Simulation summary

r2SCAN+rVV10 predicts that Cs₂AgAuTe₂ in P6̄m2, hexagonal has a formation energy of -0.77 eV per atom.